| Compound | Symmetry | Case | Method | avg. 1NN radial relaxation around the defect (+ outward, − inward) [Å] | Maximum atomic displacement in the host lattice [Å] |
|---|---|---|---|---|---|
| Co2Fe | No. 123 | neutral Co antisite on the Fe site (Co(Fe)), 24-atom simulation cell | r2SCAN meta-GGA | -0.004 | 0.019 |